First-principles data

## 4H-carborundum, Cr_Si, 4H polytype, charge +1, spin 1/2, on the hexagonal site of Si, about C1 symmetry, nucleus: Cr with 4 C at 1.89 to 1.90 Å, part of the defect and with the most spin
r2SCAN on HSE06 geometries results
spin density integrated over the atom's Voronoi cell: 1.174 electrons

## gas-phase ligand exchange Ir(acac)(cod) + Si2H6 → IrH(cod) + CH3C(O)CHC(CH3)OSiH2SiH3, acac: acetylacetonate, cod: 1,5-cyclooctadiene
ωB97M-V//ωB97X-D3(BJ) results
remark: not checked against measurements
ΔHr(T = 298 K): 159.5 kJ mol⁻¹
Gibbs free energy change for the reaction at 100 °C and 1 bar: 143.5 kJ mol⁻¹
Gibbs free energy change for the reaction at 200 °C and 1 bar: 139.0 kJ mol⁻¹
Gibbs free energy change for the reaction at 300 °C and 1 bar: 134.5 kJ mol⁻¹
Gibbs free energy change for the reaction at 400 °C and 1 bar: 130.0 kJ mol⁻¹

## SiCl4/Si(111):CH3, with each top-layer Si bonded to a single CH3, molecular adsorbate, areal density 0.87 nm⁻²
r2SCAN+rVV10 results
surface deformation energy: 0.00 eV
ΔE_def of the adsorbate: 0.00 eV
interaction energy between the deformed adsorbate and the deformed surface: -0.32 eV
nonlocal dispersion component of E_ads: -0.23 eV
adsorption-induced change in zero-point energy: 0.01 eV
highest harmonic wavenumber of the adsorbate: 614 1/cm

## TaCl5 on beta-Si3N4 (0001) having 6.0 NH2/nm² plus 6.0 NH/nm², molecular adsorbate, areal density 0.67 nm⁻²
r2SCAN+rVV10 results
remark: a bond of the surface opens
shortest Ta(adsorbate)-N(surface) bond length: 2.01 Å
shortest N-H···Cl hydrogen bond length, from surface H to acceptor Cl: 2.14 Å
largest-magnitude change in Ta-Cl bond length on adsorption (signed): 0.130 Å

## (001)-oriented polar orthorhombic Hf0.5Zr0.5O2 (space group Pca2_1) between short-circuited (110)-oriented molybdenum electrodes, thickness: 8 cation planes, alloy: ordered, electrodes: bcc Mo strained to the film, model: abrupt, single-domain, P reference: cubic fluorite, top interface: 100% La on the outermost cation sites and 1/2 O removed per site, P direction: bottom to top
PBEsol on r2SCAN+rVV10 geometries results
remark: not checked against measurements
Φn(top interface) − Φn(stoichiometric top interface): 0.11 eV

## near-interface H interstitial in the m-ZrO2(001)/a-SiO2 stack, 6.3 Å deep in the amorphous SiO2 measured from interface #1, number of bonds: 1 to O for charge +1 e, 1 to Si for charge -1 e
DFT (r2SCAN) results
remark: one site in one model; its depth differs with its charge; the same calculation in HSE06 missed its lab check
(+1/-1) charge transition level above the VBM of monoclinic ZrO2: 3.16 eV

## gas-phase reaction W(NtBu)2Et2 → W(NtBu)2Et + Et
PBE0-D3(BJ) results
initial-state W-C bond length for the ligand that is lost: 2.124 Å
total Wiberg-Mayer bond order to the leaving ligand: 0.81
relaxed force constant of the breaking bond: 225 N/m
q_Bader(LG), reactant (LG = leaving group): -0.41 e
electronic dissociation energy to frozen fragments: 357 kJ mol⁻¹

## a 5-atom Mg cluster on bare α-Al2O3(0001), lowest heaped or upright form
r2SCAN+rVV10 results
minimum Mg-Mg interatomic distance in the cluster: 2.94 Å
nearest-neighbor distance to a surface O atom: 2.01 Å
sum of the Hirshfeld spin moments of the cluster atoms: 0.0 μ_B
cluster–support adhesion energy, E_adh (gas-phase cluster fixed in the adsorbed geometry as reference, positive for binding): 8.06 eV

## Bi adsorbed on free-standing single-layer 2H-WSe2
rev-vdW-DF2 results
remark: such values missed their lab check
(0/+1) donor level above the valence band: 0.08 eV
donor ionization energy (0/+1): 1.52 eV
ε(+1/0) vs. vacuum: -5.23 eV
acceptor ionization energy (−1/0): 1.72 eV
(−1/0) acceptor level below the conduction band: -0.12 eV
ε(0/-1) vs. vacuum: -3.59 eV

## isolated neutral O–Cr atom pair, energies in the center-of-mass system, collision at zero impact parameter, lowest state found
scalar-relativistic PBE0 results
remark: not checked against measurements
classical turning point at 1000 eV: 0.3686 Å
classical turning point at 3000 eV: 0.2284 Å

## α-In2Se3-type monolayer of Ga2S3 in its polar form, the polar form is taken with its fourfold metal below and sixfold above, in an applied vertical field D/ε0, positive upward, atoms held fixed
HSE06 on r2SCAN+rVV10 geometries results
remark: not checked against measurements
theoretical Eg (E_ext = -2 V/nm): 2.787 eV
theoretical Eg (E_ext = 0 V/nm): 2.755 eV
theoretical Eg (E_ext = 2 V/nm): 2.696 eV

## freestanding (-111)-oriented monoclinic Hf0.5Zr0.5O2 (P21/c) thin film with a thickness of 8 cation layers, Hf/Zr/Hf/Zr plane sequence, 4 O replaced per side per 44 Å² cell, with 2 F for every O removed
r2SCAN+rVV10 results
remark: not checked against measurements
surface energy γ (mean of both faces, relative to the crystal and free HF and H2O at 0 K): -1.1 J m⁻²
total energy referenced to the monoclinic (P21/c) bulk crystal and isolated HF and H2O at T = 0 K: -187.7 meV per cation
substitution energy per O replaced with 2 F, relative to the clean slab, with HF as reactant and H2O as by-product (negative if exothermic): -1.731 eV
abs. face-to-face vacuum-level offset: 0.32 eV
shift in bulk-based ionization potential from the bare-slab value (averaged over both surfaces): 2.55 eV